Calculations on wurtzite-structure ZnS with 8.33% of its cation sites occupied by Mg (zero stress, single Zn44Mg4S48 SQS, homogeneous polarization switching via the nonpolar h-BN-like phase) with r²SCAN (remark: not checked against measurements) yield a ferroelectric switching barrier of 323.3 meV per formula unit and a total energy change on polarization reversal with the dopant configuration frozen of 0.0 meV per formula unit.
With r2SCAN on HSE06 geometries, we obtain for carbon on the silicon site adjacent to vanadium on the silicon site in 4H-silicon carbide (4H polytype, charge 0, spin 1/2, on the quasi-cubic site of Si and the quasi-cubic site of Si, about C1 symmetry, nucleus: C with 1 C at 1.62 Å, 2 Si at 1.93 to 1.94 Å and 1 V at 1.99 Å, 1.99 Å from the atom with the most spin) a Voronoi spin population of the atom of -0.022 electrons.
With HSE, we obtain for a nearest-neighbor H_i–O_i pair in m-hafnia (M_tot = 1 μ_B at q = -2, M_tot = 0 μ_B at q = -3, metastable state at q = -3) (remark: one charge is never the lowest (negative U); the pair isn't bound at some charges; one vibration describes it poorly; from an extrapolated curve; such values missed their lab check) a Huang–Rhys S of the final charge state -3 after a vertical transition at the geometry of charge state -2 of 96.
With r²SCAN, we obtain for Sc_Al in ruthenium aluminide [Pm-3m] a QTAIM atomic charge q(Sc) of 1.50 e, an atomic magnetic moment of scandium of 0 Bohr magnetons, a minimum Sc-Ru distance of 2.66 Å and a minimum Sc-Al distance of 2.98 Å.
Calculations on an O atom (bonded to 3 Ga at 1.82 to 1.96 Å) in amorphous gallium-zinc oxide (5:1 Ga:Zn) (pristine structure from quench run 4) with r²SCAN (remark: such values missed their lab check; a learned potential made the glass) yield a ¹⁷O QCC (C_Q) of 6.06 MHz and a quadrupolar asymmetry parameter ηQ of 0.36.
Calculations on the reaction HfCp2* + H* → Hf(Cp)* + CpH* on Hf/N-terminated HfN(100) with rev-vdW-DF2 (remark: this method missed its lab check; only an estimate, as no saddle converged) yield an activation energy relative to the separately adsorbed reactants of 2.85 eV.
With ωB97M-V/C-PCM//B3LYP-D4, we obtain for the Ge-Ge bond scission of the Ge model cluster GeH2(OH)-GeH3 by F⁻ in the presence of NH4⁺ in water (1 M pre-complexed etchant, +3 explicit H2O, associative route) (remark: this method missed its lab check; no saddle was found, so a constrained structure stands in for it) a Gibbs free energy change at 25 °C from the separated reactants to transition state 1 (Ge-F bond-forming step) of 50.8 kJ/mol.
With r2SCAN+rVV10, we obtain for a neutral S atom on Si's site in Si(111)-H surface (A = 1.15 nm² per surface cell) a mean S–host bond distance with S in the 2nd atomic layer of 2.28 Å, a mean S–host bond distance with S in the 3rd atomic layer of 2.31 Å, a mean length of the S atom's bonds to the host (in the eighth atomic layer) of 2.34 Å and a mean S–host bond length at a top-layer site stripped of its H of 2.33 Å.
With LAK ΔSCF on r2SCAN geometries, we obtain for a Pt atom (bonded to 1 F at 2.24 Å and 9 Pt at 2.65 to 3.02 Å; bonded to the added F; 0.3 Å into the electrode from the electrode's outer plane) at interstitial F (1.9 Å into the monoclinic HfO2(010) from the electrode's outer plane) in a stack of monoclinic HfO2(010) between Pt(111) electrodes (remark: atoms' shifts narrowly missed their lab check; one small model of the interface) a Pt 4f core-level shift (CLS) referenced to the same atom in the defect-free cell of 0.06 eV.
Calculations on Hf0.5Zr0.5O2:La (12.5 cat%) in the monoclinic P21/c phase with compensating V_O on 3.12% of sites (film constrained in plane to the (001) net of the polar phase, biaxially strained by 0%, own lowest-energy orientation, alloy modeled by one Hf14Zr14La4O62 SQS) with r²SCAN (remark: not checked against measurements) yield an energy relative to the polar o-phase (Pca2_1) film of -6.7 meV per formula unit.
Calculations on Fe on Ga's site next to Si on Ga's site in wurtzite GaN [P63mc] (charge +1, spin 5/2, about C1 symmetry, nucleus: Ga with 4 N at 1.95 Å, 3.2 Å from the atom with the most spin) with PBEsol on HSE06 geometries (remark: the isotropic part lacks core polarization) yield a gallium-69 contact hyperfine constant of 10.4 MHz and a b(⁶⁹Ga) (axial hf term, A∥ = a + 2b) of 1.32 MHz.
With r²SCAN, we obtain for Te-site-doped CdTe (F-43m) with 2.3×10²⁰ Sb atoms per cm³ (1.56% of that sublattice) (neutral dopants in a periodic supercell, undoped r2SCAN+rVV10 lattice parameters) (remark: not checked against measurements) an average linear lattice strain if the cell were allowed to relax of -0.015 %, a lattice strain Δa/a0 normalised by the number of dopant atoms per unit volume of -0.65 Å3 and a calculated strain-induced band-gap shift (dopant lattice strain only) of 0.001 eV.
Calculations on Si–O bond cleavage in SiF3-OSiH3 (a cluster model of SiO2) by F⁻ in aqueous solution (6 extra explicit H2O, [etchant] = 1 M, associative pathway) with PBE0-D3(BJ)/SMD//B3LYP-D4 (remark: this method missed its lab check) yield a Gibbs energy ΔG of the post-reactive complex relative to the reactants at infinite separation (25 °C) of -29.3 kJ/mol.
Calculations on the reaction O-Hf(NMe2)3* + H2O → O-Hf(NMe2)2(OH)* + HNMe2 (co-reactant's ligand exchange; following O-H* + Hf(NMe2)4 → O-Hf(NMe2)3* + HNMe2; the grafted Hf is bonded to one O and two OH of the surface) on hydroxylated (0001) surface of hexagonal La2O3 with 10.0 OH groups per nm² (A = 1.20 nm² per surface cell) with RPBE//r2SCAN+rVV10 (remark: r2SCAN+rVV10 missed its lab check on barriers; a higher saddle may lie on the way; the saddle covers only a later part of the step; the saddle covers only part of the step) yield a reverse activation barrier measured from the adsorbed final state of 0.00 eV.
Calculations on wurtzite-structure ZnS with 25% of its cation sites occupied by Ca (unstressed, disorder represented by a single Zn36Ca12S48 quasirandom cell) with LDA (remark: not checked against measurements) yield a cell parameter a of 3.897 Å and a unit-cell edge c of 6.182 Å.
Calculations on the reaction NiCl* → Ni* + Cl* on Ni/Si-terminated NiSi(010) (axes b < a < c) with RPBE//rev-vdW-DF2 (remark: the saddle has no imaginary mode on a rigid slab; the saddle is mainly another motion than the bond's breaking) yield an activation energy from the adsorbed reactant of 0.14 eV.
With GGA-PBEsol, we obtain for randomly distributed O interstitials in Al3Ni2 [P-3m1] (3.0 per 100 lattice sites, begun near sites of Ni, with those atoms pushed between the sites instead) (remark: not fully relaxed) a typical dNN(O–O) of 4.87 Å, a typical dNN(O→Ni) of 3.14 Å, a typical dNN(O→Al) of 1.85 Å, a typical dNN(Ni–Ni) of 2.69 Å, a typical dNN(Ni→Al) of 2.41 Å and a typical dNN(Al–Al) of 2.71 Å.
With r2SCAN on r2SCAN+rVV10 geometries, we obtain for a surface Zn atom (bonded to 2 O, and to 2 F of the adsorbate; 0.1 Å below the adsorbate-free surface's top heavy atom) beside reacted MoF6 (split into F5MoO (with O from the slab, on Zn) and F (on Zn)) on bare (10-10) facet of hexagonal wurtzite ZnO (surface concentration Γ = 0.75 nm⁻²) (remark: other products may be lower) a Bader charge on Zn in the ground state of 1.36 e and a Bader charge of Zn with the core hole (hole charge included) of 1.97 e.
Calculations on aqueous [Zr(C4H4O4)(OH)2(H2O)2] (octahedral, singlet, ligand bound by 2 carboxyl O; ligand, in any protonation state: succinate) with B3LYP-D4/C-PCM with 12 explicit outer waters yield an average Zr–O(carboxyl) bond length of 2.133 Å, an average Zr–O(hydroxide) bond length of 1.982 Å, an average Zr–OH₂ bond length of 2.275 Å, a count of donated hydrogen bonds to outer-sphere water of 6 and a number of hydrogen bonds donated to the solute by outer-shell water molecules of 7.
With r²SCAN, we obtain for Zn-Hf codoped zincblende Al0.67Sc0.33N with 2.08% and 2.08% of the cations replaced, respectively (unstressed, disorder represented by a single Al30Sc16HfZnN48 quasirandom cell) (remark: not checked against measurements) a cell parameter a of 4.554 Å.
Calculations on an adlayer of TiCp on Si/Ti-terminated C54-TiSi2(131) (axes a < b < c) (in-plane cell area 1.84 nm²) with r2SCAN+rVV10//rev-vdW-DF2 (remark: not checked against measurements; may be too high, as it was run without spin) yield an integral formation energy per adsorbate at 2.7 nm⁻², Ti(s)/CH4(g)/H2(g) references of 3.89 eV, an integral formation energy per adsorbate at 3.3 nm⁻², Ti(s)/CH4(g)/H2(g) references of 4.11 eV, an integral formation energy per adsorbate at 3.8 nm⁻², Ti(s)/CH4(g)/H2(g) references of 4.29 eV, an integral formation energy per adsorbate at 4.3 nm⁻², Ti(s)/CH4(g)/H2(g) references of 4.58 eV and an integral formation energy per adsorbate at 5.4 nm⁻², Ti(s)/CH4(g)/H2(g) references of 5.07 eV.
With B3LYP-D4/C-PCM with no outer waters, we obtain for [Cu(NH3)3(H2O)3]³⁺(aq) (singlet with an octahedral ligand arrangement) a copper–nitrogen bond distance for the ammine ligand of 1.912 Å, a r_min(Cu–O_water) of 1.945 Å and a longest Cu–OH2 bond length of 2.357 Å.
Calculations on thermal ALD of MoSi2 on Si-terminated tetragonal MoSi2(112) from MoH2Cp2, then SiHCl3, then H2 (doses: 10 Pa for 2 s then 100 Pa for 10 s then 100 Pa for 10 s, with 5 s purges) with a mean-field microkinetic model on r2SCAN+rVV10//rev-vdW-DF2 (worse than guessing on published processes) (remark: this model missed its lab check; growth from the precursor alone may be false; the model has no sink for the precursor's carbon, so any that stays limits growth; some by-products' volatility is assumed; no growth of MoSi2, with solid SiC favoured; that may be false, as this functional puts deposition too far uphill) yield a net per-cycle Mo growth at 300 °C of 0.00 atoms/nm², a net per-cycle Si growth at 300 °C of 0.00 atoms/nm², a net per-cycle Mo growth at 400 °C of 0.00 atoms/nm² and a net per-cycle Si growth at 400 °C of 0.00 atoms/nm².
With r²SCAN, we obtain for Ir_Zr in zirconium mononitride [Fm-3m] (remark: not checked against measurements) a dissolution energy of Ir with elemental bulk Ir and Zr as reference states of 5.40 eV.
Calculations on a nearest-neighbor Sr_Zr–Ta_Zr pair in monoclinic zirconium dioxide (charge 0, spin 1/2, about C1 symmetry, nucleus: Sr with 7 O at 2.33 to 2.47 Å, part of the defect, 2.38 Å from the atom with the most spin) with r2SCAN on HSE06 geometries (remark: this charge is never the stable one) yield a Voronoi spin population of the atom of 0.017 electrons.
Calculations on an O atom (neighbours Zn at 1.93 Å (which has 4 O), Zn at 1.97 Å (4 O), Zn at 1.98 Å (3 O), Zn at 2.01 Å (3 O); 1.94 Å from the defect) at an O vacancy with one H 4.2 Å away (charge -1; as H on metal; the missing O was bonded to 1 Ga and 3 Zn; the metals nearest to the vacant site are Zn at 1.4 Å, Zn at 1.4 Å, Zn at 1.6 Å, Zn at 3.4 Å and Zn at 3.4 Å) in In-Ga-Zn oxide (amorphous, 1:3:6 metal atomic ratio) with r2SCAN ΔSCF (remark: not checked against measurements; a learned potential made the glass; metals trap two of the electrons, and in HSE06 such forms are almost never as stable as charge +1; without the cell's charged background, about 0.2 eV higher per unit of positive charge) yield an O 1s chemical shift in binding energy, referenced to the average of all O sites in the defect-free film of -1.07 eV.
Calculations on an O atom (bonded to 3 In; 3.15 Å from the defect) at interstitial H (charge -1; as H on metal; nearest metals In at 1.9 Å, In at 2.8 Å, In at 2.8 Å, In at 3.1 Å and In at 3.5 Å) in non-crystalline In2O3 with r²SCAN (remark: not checked against measurements; a learned potential made the glass; usually not the lowest form at this charge; without the cell's charged background, about 0.2 eV higher per unit of positive charge; with the core hole its sign may differ) yield an O 1s XPS binding energy shift (initial-state approximation) referenced to the mean of all O sites in the defect-free film of -0.49 eV and an initial-state ΔBE(O 1s) vs. the same atom without the defect of -0.12 eV.
With ωB97M-V/SMD//B3LYP-D4 with no outer waters, we obtain for the aqueous conversion of [Hf(C9H6NO)(OH)(H2O)5]²⁺ (dodecahedral, singlet, ligand bound by 1 phenolic O and 1 ring N) to [Hf(C9H7NO)(OH)2(H2O)3]²⁺ (octahedral, singlet, ligand bound by 1 phenolic O, protonated at ring N) (balanced by liquid water; ligand, in any protonation state: 8-hydroxyquinolinate) (remark: not checked against measurements) a standard ΔG at 25 °C of -0.5 kJ/mol.
With harmonic transition-state theory on optB88-vdW//rev-vdW-DF2, we obtain for the reaction HCOOH* → COOH* + H* on Ru(0001) precovered with 5.9 CH3 per nm² (1.02 nm² cell) (remark: the same calculation in rev-vdW-DF2 missed its lab check on clean surfaces' barriers) a lg(k_fwd/s⁻¹) at 200 °C of 8.2, a lg(k_fwd/s⁻¹) at 300 °C of 8.9, a lg(k_fwd/s⁻¹) at 400 °C of 9.4 and a lg(k_rev/s⁻¹) at 300 °C, site-normalised, unit coverages of 1.6.
Calculations on Al_i in sphalerite (zinc sulphide) with r²SCAN (remark: the guest may have taken a host atom's site; this charge state isn't settled) yield a shortest Al–S bond length, q = +3 of 2.23 Å and a shortest Al–S bond length, q = +1 of 2.36 Å.
Calculations on a free-standing (001) film of 6 cation layers cut from monoclinic (P21/c) HfO2 (2×1 cell, bare, doped with 2 Sm for Hf and 1 O vacancy per 53 Å² cell, dopants in the middle layers) with PBEsol on r2SCAN+rVV10 geometries (remark: not checked against measurements; the doped film is only metastable) yield a ΔE_sol for host + bixbyite Sm2O3 → Sm-doped host + monoclinic HfO2 of 0.828 eV per Sm and a magnitude of the doping-induced change in the vacuum-level step of 0.50 eV.
With LAK on r2SCAN geometries, we obtain for an O atom (bonded to 2 In and 2 Ga; 3.54 Å from the defect) at an O vacancy (charge +2; the missing O was bonded to 3 Ga; nearest metals Ga at 2.4 Å, Ga at 2.8 Å, Ga at 2.9 Å, Ga at 3.2 Å and Ga at 3.3 Å) in In-Ga-Zn oxide (amorphous, 1:4:1 metal atomic ratio) (remark: such values missed their lab check; a learned potential made the glass; includes a lasting rearrangement of the glass) a ¹⁷O QCC (C_Q) of 3.08 MHz.